Calculated properties

- (101)-oriented α-cristobalite SiO2 with a single-silanol surface concentration of 4.9 × 10¹⁴ cm⁻², O atom (in C4H10AlO4; bonded to H and O) of the adsorbed product of the step O-AlMe(OiPr)* + O3 → O-AlMe(OCMe2-OOOH)* (earlier: AlMe2(OiPr) monomer binds at O-H and loses Me as CH4), adsorbed at a surface density of 0.61 × 10¹⁴ per cm²: r2SCAN on r2SCAN+rVV10 geometries (remark: the product may have lower forms) ground-state Bader charge of O -0.59 e